Computed values

GGA-PBE run on SiGe5N8 (space group Pm), neutral Ge vacancy (site 3 of 5), 28-atom cell, from the pure elements finished: defect formation energy = 8.74 eV
GGA-PBEsol run on CoCu(10-10) slab (space group P-3m1, no. 164), 6.4-Å-thick slab finished: surface energy = 2.18 J/m²
GGA-PBE run on FeCuCo2Mn2Ni2 (space group P4mm, no. 99) finished: maximum spin magnetic moment on a single atom = 3.178 μB, mixing energy relative to FeCoMnNi and CuCoMnNi in the P4mm structure = -7.769 meV/atom
PBE+D3(BJ) run on BiSbTe2Se (space group R3m, no. 160), 2D sheet, 2-layer (remark: doubtful) finished: valence band maximum below the vacuum level = 5.46 eV
GGA-PBEsol run on Ga2SeS, point defect V_Ga (q = 0) (next to 1 Ga and 3 S) in a sheet, supercell size: 36 atoms finished: cell spin magnetic moment = 1 μB, maximum spin magnetic moment on a single atom = 0.052 μB
GGA-PBE run on zirconium monoarsenide (space group Fm-3m, no. 225), point defect Zr_i (q = 0), supercell size: 32 atoms finished: density of states within about 0.4 eV of the Fermi energy = 0.554 states/eV per atom
rev-vdW-DF2 run on CrNbS2Se2 (space group P2/m), sheet, 2 layers finished: mean NN distance = 2.429 angstrom, vertical distance between the top and bottom atoms = 9.331 angstrom, mean interlayer spacing ⟨d⟩ = 5.981 angstrom
PBE+D3(BJ) run on InB3P2Sb2 (space group R3m), (11-20) surface, 3.7 Å film finished: calculated energy band gap = 1.03 eV
GGA-PBE run on Pb4Al2TaNbO12 (space group I4/mmm, no. 139) finished: calculated largest spacing between adjacent energy levels near the Fermi level = 1.239 eV, calculated energy separation between the highest filled and lowest empty states = 1.239 eV
SCAN run on hafnium dioxide(100) slab (space group Pca21, no. 29), 7.8-Å-thick slab finished: electron affinity χ = 2.94 eV; vs measured: HfO2 (phase not stated): electron affinity 2.5 eV
GGA-PBE run on InAlO3 (space group R32, no. 155) (remark: doubtful) finished: reciprocal of the direction-averaged inverse hole effective mass = 1.862 m₀
GGA-PBEsol run on Li2TaNbO6(11-20) slab (space group R-3, no. 148), 10.3-Å-thick slab finished: calculated smallest direct gap = 3.124 eV
PET-MAD-S 1.6 (machine-learned potential) run on SnSi3C2Ge2 (space group Pm, no. 6) finished: formation energy per atom = 0.33 eV atom⁻¹
r2SCAN meta-GGA run on L10 IrV (space group P4/mmm), (110) surface, 11.5 Å film (remark: doubtful: it includes the strain energy of another functional's geometry) finished: surface energy = 3.20 J/m²
GGA-PBE run on β-cuprous chloride(10-10) slab, 6.4-Å-thick slab finished: electron affinity χ = 3.63 eV
GGA-PBEsol run on thallium arsenic selenide(11-20) slab (space group R3m, no. 160), 14.7-Å-thick slab finished: electron affinity χ = 3.83 eV
GGA-PBEsol run on SnWO5 (space group Pmc21, no. 26), point defect Al_Sn, substituted fraction x = 1/4 finished: calculated largest spacing between adjacent energy levels near the Fermi level = 0.627 eV, calculated energy separation between the highest filled and lowest empty states = 0.000 eV
PET-OMAD-S (machine-learned potential) run on CdZn4Te5(11-20) slab (space group R3m, no. 160), 4.3-Å-thick slab finished: surface energy = 0.25 J/m²
rev-vdW-DF2 run on WMoSeTe3 (space group P3m1, no. 156), point defect V_W (q = 0), supercell size: 24 atoms, reference: pure elements finished: defect formation energy = 2.96 eV
GGA-PBEsol run on B8P3N5 (space group Cm, no. 8) finished: volume = 7.9 Å^3/atom
MACE-MPA-0 (machine-learned potential) run on Y2CO (space group R-3m) finished: volume = 15.6 Å^3/atom
GGA-PBEsol run on Ta2NbWO8 (space group P-1, no. 2) finished: mass density = 9.215 g/cm³, mean NN distance = 2.000 angstrom, unit-cell parameter a = 4.948 angstrom, lattice parameter b = 5.633 angstrom, cell length c = 5.698 angstrom, average distance between Nb and its 6 nearest neighbours = 2.059 angstrom
DFT-LDA run on rock-salt vanadium monocarbide(001) slab (space group Fm-3m, no. 225), 14.4-Å-thick slab (remark: doubtful: it includes the strain energy of another functional's geometry) finished: surface energy = 1.79 J/m²; vs measured: VC (Fm-3m): mean surface energy 1.35 J/m²
DFT-LDA run on tetradymite-type Sb2SeTe2 (space group R-3m), sheet, 1 layer finished: valence band maximum below the vacuum level = 5.12 eV